DFT results

crystal	system	theory	remark	result
hydroxylated α-cristobalite SiO2(101) (single silanols, 4.9 OH/nm²)	C atom (in C9H24N3O3Zr; bonded to 3 H and N; one of 3 alike) of the adsorbed product of the step O-Zr(NEtMe)3* + O3 → O-Zr(NEtMe)2(NMeCHMe-OOOH)* (earlier: Zr(NEtMe)4 binds at O-H and loses NEtMe as HNEtMe), coverage 0.61 per nm²	HSE06 ΔSCF on r2SCAN+rVV10 geometries	not checked against measurements; the product may have lower forms	C 1s BE shift relative to the average over 4 C atoms with 3 H and one N neighbor in free Zr(NEtMe)4 molecules -0.09 eV
hydroxylated monoclinic HfO2(-111), with 2.3 terminal OH and 2.3 bridging OH per nm²	C atom (in C3H8HfN; bonded to 3 H and N) of the adsorbed product of the step O-H* + (O)2Hf(NEtMe)2* → (O)3Hf(NEtMe)* + HNEtMe (earlier: Hf(NEtMe)4 binds at O-H and loses NEtMe as HNEtMe, then the grafted group loses NEtMe as HNEtMe to another O-H), coverage 0.76 per nm²	r2SCAN ΔSCF on r2SCAN+rVV10 geometries	not checked against measurements; the product may have lower forms	C 1s core-level shift (CLS) vs. C bonded to 3 H and N in gas-phase TEMAH, averaged over 4 such atoms -0.01 eV; initial-state C 1s binding energy shift vs. C bonded to 3 H and N in gas-phase Hf(NEtMe)4, mean of 4 such atoms 0.51 eV; C 1s core-level shift, final-state (screening) term, referenced to the average over 4 C bound to 3 H and N in gaseous TEMAH -0.52 eV